Calculations on the band of the Si-O stretch of O bonded to Hf and Si (mixed with the Hf-O stretch of O bonded to Hf and Si; one mode per cell) at the reacting site before the step O-Hf(OMe)3* → O-HfH(OMe)2* + H2C=O (earlier: Hf(OMe)4 monomer binds at O-H and loses OMe as MeOH) on α-cristobalite SiO2(101) slab bearing 4.9 single silanols (≡Si-OH) per square nanometer of surface (1.6 nm² per periodic cell) with r²SCAN+rVV10 (remark: such values missed their lab check in r2SCAN+rVV10) yield a harmonic wavenumber of 1042 cm-1 and a harmonic wavenumber with D in place of H of 1036 cm-1.